DFT results

We ran DFT (PBEsol) on the (001) facet of silver (Ag) (6.1 Å thick) and found that its work function is 4.41 eV. In the lab, the (001) surface of Ag (Fm-3m) shows a work function of 4.64 eV (fcc, single crystal, (001) face).
We ran DFT (PBE) on the tetragonal PbSi2Ge3 (100) surface (I-4m2, no. 119) (8.2 Å thick) and found that its work function is 4.53 eV.
When the orthorhombic Ti2WSi6 (001) surface (C222, no. 21) (12.9 Å thick) is calculated with DFT (r2SCAN), the work function is 3.73 eV.
When the orthorhombic ordered Hf0.5Ti0.5Si2 (010) surface (Amm2, no. 38) (3.6 Å thick) is calculated with DFT (PBEsol), the work function is 4.62 eV.
When the B2 ScRu (110) surface (13.6 Å thick) is calculated with DFT (PBE), the work function is 4.12 eV.
When the (10-10) surface of HfNb2Zr3C3N3 (P31m) (14.3 Å film) is calculated with DFT (PBE), the work function is 3.52 eV.
When a slab cut parallel to the (11-20) plane of MgAl (slab thickness ca. 9 Å, Miller indices {110} referred to the underlying cubic lattice) is calculated with DFT (PBE), the work function is 3.55 eV.
We ran DFT (PBE) on the (110) surface of HfTiN2 (P4/mmm) (6.6 Å film) and found that its work function is 2.48 eV.
When the (10-10) surface of hcp Ru (P63/mmc) (11.6 Å film) is calculated with DFT (LDA), the work function is 5.16 eV. Experiment gives the (10-10) surface of Ru (P63/mmc) a work function of 4.6 eV (single crystal, (10-10) face, recommended from several methods).
When the C49-titanium disilicide (001) surface (8.8 Å thick) is calculated with revPBE, the work function is 4.23 eV. When TiSi2 (Fddd) is measured, the work function is 4 eV.
We ran DFT (PBE) on the bcc iron (111) surface (Im-3m, no. 229) (5.6 Å thick) and found that its work function is 3.63 eV. In the lab, it shows a work function of 4.81 eV (bcc, single crystal, (111) face, photoemission).
When a slab cut parallel to the (10-10) plane of zinc oxide (ZnO) (thickness ≈ 11 Å, Mn substituted for the outermost Zn) is calculated with DFT (PBE), the work function is 3.83 eV.
We ran DFT (PBE) on the orthorhombic FeNiB2 (010) surface (Pmc2_1, no. 26) (7.8 Å thick) (remark: doubtful) and found that its work function is 5.08 eV.
We ran PBE+D3(BJ) on the CrB-type calcium monosilicide (001) surface (7.7 Å thick) and found that its work function is 3.34 eV.
We ran DFT (PBEsol) on the orthorhombic dicobalt phosphide (001) surface (9.8 Å thick) and found that its work function is 4.96 eV.
When the (001) facet of niobium (Nb) (6.6 Å thick) is calculated with revPBE, the work function is 3.46 eV. Experimentally, the (001) surface of Nb (Im-3m) has a work function of 4.02 eV (bcc, single crystal, (001) face).